DFT results

Within SCAN, Pt2Pd3Ge2Sn3 (space group P3m1) (at 6 GPa) is found to have a calculated bandgap of 0.0 eV. Within HSE03, PtSn2S6 (space group P-3m1) is found to have a calculated bandgap of 1.1 eV. Within GW (G0W0@PBE), SiCO4 (space group Cmmm, #65) (at 3 GPa) is found to have a calculated bandgap of 3.9 eV. Within GGA-PBEsol, Ba2InVO6 (space group P4/mmm) (on the lattice of Ba2InNbO6) is found to have a calculated bandgap of 0.0 eV. Pt2SnSi (space group Pmn21) (+2% biaxial strain in the (001) plane, other dimensions held) was studied in GGA-PBEsol, where its calculated bandgap equals 0.0 eV. aktashite (Hg3Cu6As4S12) was studied in GGA-PBE, where its calculated bandgap equals 0.4 eV. In experiments on CdS (P63mc), the band gap is 2.5 eV (298 K). Within WC, wurtzite CdS (space group P63mc) is found to have a calculated bandgap of 1.3 eV. Pt2Si (space group P-62m) (-1.2% biaxial strain in the (0001) plane) was studied in PW91, where its calculated bandgap equals 0.0 eV.